Simulation summary

When the ordered Zr$_{0.5}$Ti$_{0.5}$Si (010) surface in Pmc2$_{1}$, orthorhombic (5.1 Å thick layer) is calculated with DFT (LDA), the DOS within ~0.2 eV of E$_{F}$ is 1.171 states/eV per atom.
We ran DFT-PBEsol on the (001) surface of HfTa2C3 in I4/mmm (6.7 Å film) and found that its γ$_{surf}$ is 1.90 J/m^2.
We ran DFT (LDA) on a nanosheet of ordered W$_{0.5}$Mo$_{0.5}$O$_{3}$ in Amm2, orthorhombic (1-layer) (remark: doubtful) and found that its electron affinity (EA) is 8.92 eV.
We ran MACE-MPA-0+D3(BJ) (machine-learned potential) on In substituting for Se in MgSe2O5 in Pbcn (1 in 8) and found that its substitution energy E$_{sub}$ is 0.10 eV.
When a nanosheet of palladium thiophosphate in P$\bar{3}$m1, trigonal (1-layer) is calculated with HSE06@PBE, the ionization potential is 7.35 eV.
We ran MACE-MPA-0 (machine-learned potential) on Mg3CdZn2O6 in P3m1 and found that its E$_{form}$ is -2.08 eV atom⁻¹.
We ran r2SCAN+rVV10 on the (010) surface of MnRuP2 in Pmc21 (12.2 Å film) (remark: doubtful) and found that its vacuum work function is 4.24 eV.
When the LuLa$_{3}$O$_{6}$ (010) surface in Cm, monoclinic (7.7 Å thick layer) is calculated with DFT (LDA), the ionization potential is 4.36 eV.